DFT results

| crystal | space group | theory | formation energy [eV per atom] | observed |
|---|---|---|---|---|
| PaCo2Si2 | I4/mmm | r²SCAN | -0.72 | - |
| KCuMoS4 | P4/nbm | r²SCAN | -0.83 | - |
| CoMn2F6 | P-1 | r²SCAN+U | -2.71 | - |
| Cs2SnO2F2 | I4/mmm | r²SCAN+rVV10 | -2.41 | - |
| Li3CoAl | P4mm | GGA-PBE | -0.18 | - |
| Pb2TiVO6 | P4mm | r²SCAN+U | -2.30 | - |
| HgInAlTe4 | I-4 | HSE | -0.47 | - |
| LiBaCa3C6N3 | R3m | r²SCAN | -0.59 | - |
| Li2IrAl | F-43m | GGA-PBE | -0.47 | - |
| Cu3O4 | Pnnm | r²SCAN | -0.62 | - |
| NaCl | Pm-3m | r²SCAN | -1.72 | NaCl (rock salt (B1), Fm-3m): formation enthalpy = -410.9 kJ/mol, or -2.129 eV/atom (298 K) |
| HgPtF6 | R-3 | r²SCAN | -1.55 | - |
| WMn2Co4Ge | I41/amd | r²SCAN | -0.17 | - |
| monoclinic nickel tungsten oxide | - | r²SCAN+rVV10 | -2.03 | formation enthalpy = -270.9 kcal/mol (298 K) |
| MoNiP | P-62m | r²SCAN | -0.58 | - |
| AgIrF7 | Imma | GGA-PBE | -1.40 | - |